{"compound": "gas-phase dissociation Te(OMe)⁻ → Te⁻ + OCH3", "method": "ωB97M-V//ωB97X-D3(BJ)", "remark": "not checked against measurements", "dissociation energy at 0 K [eV]": 2.03}
{"compound": "fragmentation pathway [SeHI]⁺ → SeH + [I]⁺ (gas phase)", "method": "ωB97M-V//ωB97X-D3(BJ)", "remark": "not checked against measurements", "dissociation energy at 0 K [eV]": 2.99}
{"compound": "gas-phase Pd-atom loss from the Pd(CO)⁺ cation to form CO⁺", "method": "ωB97M-V//ωB97X-D3(BJ)", "remark": "not checked against measurements", "dissociation energy at 0 K [eV]": 7.39}
{"compound": "gas-phase dissociation Rh(MeCp)(C2H4)2⁻ → Rh(C2H4)2⁻ + MeCp", "method": "ωB97M-V//ωB97X-D3(BJ)", "remark": "not checked against measurements; the ion is at best metastable", "dissociation energy at 0 K [eV]": 2.25}
{"compound": "gas-phase dissociation ZnEt(OtBu)⁻ → ZnEt + OtBu⁻", "method": "ωB97M-V//ωB97X-D3(BJ)", "remark": "not checked against measurements; the ion is at best metastable", "dissociation energy at 0 K [eV]": 1.87}
{"compound": "gas-phase dissociation MoMeF4⁻ → MoF4⁻ + CH3", "method": "ωB97M-V//ωB97X-D3(BJ)", "remark": "not checked against measurements", "dissociation energy at 0 K [eV]": 2.20}
{"compound": "gas-phase dissociation AlH3(NHMe2)⁺ → AlH3 + HNMe2⁺", "method": "ωB97M-V//ωB97X-D3(BJ)", "remark": "not checked against measurements", "dissociation energy at 0 K [eV]": 0.84}
{"compound": "the gas-phase dissociation CF3CF=CH2⁺ → CF3⁺ + CH2=CF", "system": "parent molecule: 2,3,3,3-tetrafluoropropene", "method": "ωB97M-V//ωB97X-D3(BJ)", "remark": "not checked against measurements", "dissociation energy at 0 K [eV]": 2.94}
{"compound": "the gas-phase dissociation CHClBr2⁺ (rearranged) → CHBr2⁺ + Cl", "method": "ωB97M-V//ωB97X-D3(BJ)", "remark": "not checked against measurements", "dissociation energy at 0 K [eV]": 1.11}
{"compound": "breakup of the free negative ion SOBr⁻ into SO⁻ and Br fragments", "method": "ωB97M-V//ωB97X-D3(BJ)", "remark": "not checked against measurements; a ground state's spin is unsure", "dissociation energy at 0 K [eV]": 2.63}
{"compound": "gas-phase fragmentation of precursor ion [Mo(O2CH)]⁻ to product ion [O2CH]⁻ by neutral loss of Mo", "method": "ωB97M-V//ωB97X-D3(BJ)", "remark": "not checked against measurements; a ground state's spin is unsure", "dissociation energy at 0 K [eV]": 1.28}
{"compound": "dissociation of SnH(NH2)⁺ into SnH and NH2⁺ in the gas phase", "method": "ωB97M-V//ωB97X-D3(BJ)", "remark": "not checked against measurements", "dissociation energy at 0 K [eV]": 5.79}
{"compound": "dissociation of C3F3⁺ into CF2 and C2F⁺ in the gas phase", "system": "parent molecule: trifluoropropargyl radical", "method": "ωB97M-V//ωB97X-D3(BJ)", "remark": "not checked against measurements", "dissociation energy at 0 K [eV]": 6.93}
{"compound": "gas-phase dissociation TaF5(NMe3)⁻ → TaF4(NMe3)⁻ (as loosely held pieces) + F", "method": "ωB97M-V//ωB97X-D3(BJ)", "remark": "not checked against measurements", "dissociation energy at 0 K [eV]": 5.82}
{"compound": "the gas-phase dissociation AlMe2(acac)⁻ → AlMe(acac)⁻ + CH3", "system": "acac: acetylacetonato", "method": "ωB97M-V//ωB97X-D3(BJ)", "remark": "not checked against measurements; a ground state's spin is unsure", "dissociation energy at 0 K [eV]": 3.79}
{"compound": "gas-phase elimination of the NH2⁻ anion from TaO(NH2)⁻ to leave TaO", "method": "ωB97M-V//ωB97X-D3(BJ)", "remark": "not checked against measurements", "dissociation energy at 0 K [eV]": 4.37}
{"compound": "splitting of a free, rearranged RuS3⁺ ion into neutral RuS2 and a singly charged sulfur cation", "method": "ωB97M-V//ωB97X-D3(BJ)", "remark": "not checked against measurements; unsure, as CCSD(T) disagrees; the double hybrid and the other functionals disagree; spin-contaminated; a ground state's spin is unsure", "dissociation energy at 0 K [eV]": 6.08}
{"compound": "IrH2Cl⁻(g) → IrHCl(g) + H⁻(g)", "method": "ωB97M-V//ωB97X-D3(BJ)", "remark": "not checked against measurements", "dissociation energy at 0 K [eV]": 4.83}
{"compound": "the gas-phase dissociation MoCp2Me⁺ → MoCp2 + CH3⁺", "method": "ωB97M-V//ωB97X-D3(BJ)", "remark": "not checked against measurements; a ground state's spin is unsure", "dissociation energy at 0 K [eV]": 5.68}
{"compound": "MoFCl4⁻(g) → MoCl4(g) + F⁻(g)", "method": "ωB97M-V//ωB97X-D3(BJ)", "remark": "not checked against measurements", "dissociation energy at 0 K [eV]": 4.11}
{"compound": "the gas-phase dissociation SiH3I⁺ → SiH2I⁺ + H", "method": "ωB97M-V//ωB97X-D3(BJ)", "remark": "not checked against measurements", "dissociation energy at 0 K [eV]": 1.96}
{"compound": "gas-phase dissociation guan⁻ → (CH3)2CHNC(N(CH3)2)NC(CH3)2⁻ + H", "system": "parent molecule: the neutral radical of the N,N'-diisopropyl-2-dimethylamidoguanidinato ligand", "method": "ωB97M-V//ωB97X-D3(BJ)", "remark": "not checked against measurements", "dissociation energy at 0 K [eV]": 3.48}
{"compound": "reaction SnOF2⁺(g) → SnF2⁺(g) + O(g)", "method": "ωB97M-V//ωB97X-D3(BJ)", "remark": "not checked against measurements", "dissociation energy at 0 K [eV]": 2.16}
{"compound": "gas-phase dissociation InMe(NHtBu)⁺ → InMe⁺ + NHtBu", "method": "ωB97M-V//ωB97X-D3(BJ)", "remark": "not checked against measurements", "dissociation energy at 0 K [eV]": 2.95}
{"compound": "gas-phase dissociation Zn(tBu)⁺ → Zn⁺ + tBu", "method": "ωB97M-V//ωB97X-D3(BJ)", "remark": "not checked against measurements", "dissociation energy at 0 K [eV]": 3.04}
{"compound": "fragmentation pathway [ZrCl2]⁺ → ZrCl + [Cl]⁺ (gas phase)", "method": "ωB97M-V//ωB97X-D3(BJ)", "remark": "not checked against measurements; a ground state's spin is unsure", "dissociation energy at 0 K [eV]": 11.14}
{"compound": "dissociation of SiH(SH)⁺ into SiH and SH⁺ in the gas phase", "method": "ωB97M-V//ωB97X-D3(BJ)", "remark": "not checked against measurements", "dissociation energy at 0 K [eV]": 5.43}
{"compound": "fragmentation pathway [TeO2F2]⁺ → TeOF2 + [O]⁺ (gas phase)", "method": "ωB97M-V//ωB97X-D3(BJ)", "remark": "not checked against measurements", "dissociation energy at 0 K [eV]": 3.40}
{"compound": "fragmentation pathway [GeClBr]⁺ → GeCl + [Br]⁺ (gas phase)", "method": "ωB97M-V//ωB97X-D3(BJ)", "remark": "not checked against measurements", "dissociation energy at 0 K [eV]": 5.22}
{"compound": "dissociation of TeO(OH)⁺ into TeO⁺ and OH in the gas phase", "method": "ωB97M-V//ωB97X-D3(BJ)", "remark": "not checked against measurements", "dissociation energy at 0 K [eV]": 3.29}
{"compound": "gas-phase dissociation ZnCpCl⁻ (rearranged) → ZnCl⁻ + Cp", "method": "ωB97M-V//ωB97X-D3(BJ)", "remark": "not checked against measurements", "dissociation energy at 0 K [eV]": 1.37}
{"compound": "CH2FCl⁻(g, loosely bound complex) → CH2Cl(g) + F⁻(g)", "method": "ωB97M-V//ωB97X-D3(BJ)", "remark": "not checked against measurements", "dissociation energy at 0 K [eV]": 1.65}